Simulation summary

Mg2HgSTe2 (space group P3m1) by PET-MAD-S 1.6 (machine-learned potential) -> heat of formation -0.87 eV/atom
Al8C3Si3 (space group Cm, monoclinic) by RPBE -> density of electronic states g(E) within roughly 0.4 eV on either side of the Fermi level 0.188 states/eV per atom